DFT results

Within HSE06, a Mn-for-Rh substitution in HfRhNi4 in F-43m (1 in 4) is found to have a density of states within about 0.4 eV of the Fermi energy of 0.427 states/eV per atom, a spin polarization near the Fermi level of -36.87 %, a total magnetic moment per cell of 11.89 μ_B and a highest spin moment of any atom of 4.242 μ_B. A Hf-for-Y substitution in MgYRh in P31m (1 in 9) was studied in r2SCAN-L, where its density of states within about 0.4 eV of the Fermi energy equals 0.589 states/eV per atom. Within PBEsol, a neutral Nb-site vacancy in Nb2Pd9Bi in P4/mmm (24-atom cell) is found to have a density of states within about 0.4 eV of the Fermi energy of 0.481 states/eV per atom. Within r2SCAN+rVV10, YZnGa2 in P4/mmm is found to have a density of states within about 0.4 eV of the Fermi energy of 0.312 states/eV per atom. A neutral Pt-site vacancy (site 1 of 3) in La2Pt4AuSn3 in P-4m2 (30-atom cell) was studied in r2SCAN, where its density of states within about 0.4 eV of the Fermi energy equals 0.523 states/eV per atom. Within HSE06+D3(BJ), an I-for-Se substitution (site 4 of 7) in ordered TaMoS0.5Se3.5 in Pm (1 in 14) is found to have a density of states within about 0.4 eV of the Fermi energy of 0.256 states/eV per atom. Within PBEsol, a neutral H interstitial in Sc6MnAs2 in P-62m (27-atom cell) is found to have a density of states within about 0.4 eV of the Fermi energy of 0.868 states/eV per atom. Y2Ir3CoGa4 in P-4m2 was studied in v2-sregTM, where its density of states within about 0.4 eV of the Fermi energy equals 0.507 states/eV per atom. Within PBEsol, Li2Ta3N5 in C2/m is found to have a density of states within about 0.4 eV of the Fermi energy of 0.177 states/eV per atom. A neutral Ta-on-Co antisite (next to 8 Co, 2 Nb, 1 Ta and 1 W) in TaNbWCo9 in Amm2 (24-atom cell) was studied in r2SCAN, where its density of states within about 0.4 eV of the Fermi energy equals 0.781 states/eV per atom. Within WC, neutral La on the Au site in Ca3LaAu4 in Im-3m (32-atom cell) is found to have a density of states within about 0.4 eV of the Fermi energy of 0.668 states/eV per atom. Pb substituting for Bi in Sc4BiTe3 in I4/mmm (1 in 4) was studied in HISS, where its density of states within about 0.4 eV of the Fermi energy equals 0.489 states/eV per atom. Neutral interstitial Ca in ordered Sr0.25Ca0.75Au in P4/mmm (32-atom cell) was studied in HSEsol, where its density of states within about 0.4 eV of the Fermi energy equals 0.534 states/eV per atom. Ti2WSi2 in P4/mbm was studied in HSE03, where its density of states within about 0.4 eV of the Fermi energy equals 0.354 states/eV per atom. Within PBEsol, La4PdAg3 in Pmm2 is found to have a density of states within about 0.4 eV of the Fermi energy of 0.998 states/eV per atom. A Cu-for-Au substitution in Be12Au in I4/mmm (1 in 4) was studied in r2SCAN-L, where its density of states within about 0.4 eV of the Fermi energy equals 0.247 states/eV per atom. Within r2SCAN, Ba3YHf2O9 in P-3m1 is found to have a density of states within about 0.4 eV of the Fermi energy of 0.686 states/eV per atom. Sb substituting for Sn (site 6 of 6) in Sn3Ge2 in Cm (1 in 18) was studied in vdW-DF3-opt1, where its density of states within about 0.4 eV of the Fermi energy equals 0.452 states/eV per atom. Within HSE12s, a neutral O-site vacancy in Sr2TiGaO6 in Fm-3m (30-atom cell) (remark: doubtful: the average over energy may be far from the value at the Fermi level itself, and can even change the other way) is found to have a density of states within about 0.4 eV of the Fermi energy of 0.281 states/eV per atom. Y2RuCoSi2 in P-4m2 was studied in r2SCAN+rVV10, where its density of states within about 0.4 eV of the Fermi energy equals 0.518 states/eV per atom. ordered Fe2CoSn0.5Si0.5 in P-4m2 was studied in LDA, where its density of states within about 0.4 eV of the Fermi energy equals 0.872 states/eV per atom, its spin polarization near the Fermi level equals -23.73 % and its highest spin moment of any atom equals 2.610 μ_B. A neutral Mo-site vacancy in TaW2Mo in P4mm (32-atom cell) was studied in MS0, where its density of states within about 0.4 eV of the Fermi energy equals 0.552 states/eV per atom. Within PBEsol, a neutral In vacancy (12-fold site) in Y3AgIn5 in P31m (27-atom cell) is found to have a density of states within about 0.4 eV of the Fermi energy of 0.449 states/eV per atom. Within AM05, AgSbSeS2 in Cm is found to have a density of states within about 0.4 eV of the Fermi energy of 0.433 states/eV per atom and an AgSbSe3–AgSbS3 mixing energy (C2/m endmembers as reference) of 12.67 meV per atom. Within PBEsol, NbTi2Si2C5 in P3m1 is found to have a density of states within about 0.4 eV of the Fermi energy of 0.312 states/eV per atom. Within HSE06, β-MoB2 is found to have a density of states within about 0.4 eV of the Fermi energy of 0.245 states/eV per atom. Within HSE06, a neutral vanadium-site vacancy (site 4 of 5) in V12Ga3Sn in Pmmm (32-atom cell) is found to have a density of states within about 0.4 eV of the Fermi energy of 0.884 states/eV per atom. A neutral Sn-site vacancy in AgAuSn in F-43m (24-atom cell) was studied in PBEsol, where its density of states within about 0.4 eV of the Fermi energy equals 0.413 states/eV per atom. Within v2-sregTM, La2CoSi in R3m is found to have a density of states within about 0.4 eV of the Fermi energy of 1.186 states/eV per atom. A Cd-for-Al substitution (12-fold site) in CoAg2Al2 in I4mm (1 in 10) was studied in LDA, where its density of states within about 0.4 eV of the Fermi energy equals 0.533 states/eV per atom, its spin polarization near the Fermi level equals -6.91 % and its highest spin moment of any atom equals 0.336 μ_B. A Hg-for-In substitution in InBi in P-6m2 (1 in 18) was studied in LDA (remark: doubtful: the cells may differ in a second way, such as a distortion that only some of them made, so their differences needn't come from the stated change), where its density of states within about 0.4 eV of the Fermi energy equals 0.494 states/eV per atom. Within HSE06, a Mg-for-Ge substitution in Hf3Ge2 in P4/mbm (1 in 12) is found to have a density of states within about 0.4 eV of the Fermi energy of 0.516 states/eV per atom.